DD-PBE0 gives interstitial Cu at the Σ5 (210)[001] symmetric tilt grain boundary in diamond-cubic Si (charge 0, one solute atom per 0.99 nm²) (remark: not checked against measurements; its electronic state is unsure) a minimum segregation energy over all sites, relative to an interstitial site in bulk Si (negative if bound) of -0.44 eV.